Simulation summary

PBEsol predicts that tetragonal AlGaP2 [P-4m2] has a bulk modulus B of 86 GPa.

r2SCAN+rVV10 predicts that ZnTe (zinc telluride) has a theoretical band-gap energy of 1.83 eV. When it is measured, the band gap is 2.26 eV (cubic, 300 K).